Calculated properties

1. In₆Sb₂Se₃S in Amm2: r2SCAN meta-GGA density 6.441 g/cm³, mean distance to the nearest neighbour 2.801 Å, lattice constant a 5.963 Å, lattice constant b 5.960 Å, lattice constant c 17.43 Å, mean distance from Se to its 6 nearest neighbours 2.959 Å
2. HgTi in Pmma: r2SCAN meta-GGA density 11.08 g/cm³, mean distance to the nearest neighbour 2.917 Å, lattice constant a 4.735 Å, lattice constant b 3.090 Å, lattice constant c 5.090 Å, mean distance from the Hg site to its 12 nearest neighbours 2.982 Å
3. PdInAu in F4̄3m: r2SCAN meta-GGA density 11.14 g/cm³, mean distance to the nearest neighbour 2.726 Å, mean distance from In to its 4 nearest neighbours 2.726 Å, mean distance from Pd to its 4 nearest neighbours 2.726 Å
4. In₂Co₂Sr in I4/mmm: r2SCAN meta-GGA density 6.779 g/cm³, mean distance to the nearest neighbour 2.704 Å, lattice constant a 4.481 Å, lattice constant c 10.62 Å, mean distance from the In site to its 4 nearest neighbours 2.512 Å
5. Ag₂PtPd in F222: r2SCAN meta-GGA density 13.37 g/cm³, mean distance to the nearest neighbour 2.823 Å, mean distance from Pd to its 12 nearest neighbours 2.832 Å, mean distance from Pt to its 12 nearest neighbours 2.832 Å
6. PdV₃N in Pm3̄m: r2SCAN meta-GGA density 7.540 g/cm³, mean distance to the nearest neighbour 2.122 Å, lattice constant a 3.919 Å, mean distance from the Pd site to its 12 nearest neighbours 2.771 Å
7. AuPdAgZr in Pmmm: r2SCAN meta-GGA density 11.60 g/cm³, mean distance to the nearest neighbour 2.828 Å, lattice constant a 3.196 Å, lattice constant b 4.665 Å, lattice constant c 4.824 Å, mean distance from the Ag site to its 12 nearest neighbours 2.999 Å
8. La₂TeSeO₆F₂ in P1: r2SCAN meta-GGA density 4.475 g/cm³, mean distance to the nearest neighbour 1.969 Å, lattice constant a 4.629 Å, lattice constant b 6.857 Å, lattice constant c 7.349 Å, mean distance from Se to its 3 nearest neighbours 1.706 Å